Formula  Case  Method  Remark  Force pulling the Cu back (at 10.52 fs) [eV/Å]  Force pulling the Cu back (at 22.64 fs) [eV/Å]  Force pulling the Cu back (at 36.05 fs) [eV/Å]  Force pulling the Cu back (at 48.67 fs) [eV/Å]  Force pulling the Cu back (at 66.07 fs) [eV/Å]  Force pulling the Cu back (at 87.07 fs) [eV/Å]
initially bare Cu(111), then modified (added O: 9.1 per nm²)  recoil ejection of Cu from the surface, kick along the outward normal to the Cu atom, which has 6 Cu-Cu and 2 Cu-O bonds to the surface and lies 0.75 Å below the highest atom, 0.66 nm² cell at 0 K, one trajectory after a recoil of 7.825 eV  r2SCAN molecular dynamics  may be off, as the trajectory didn't conserve energy well  2.55  2.15  2.37  2.16  1.84  0.98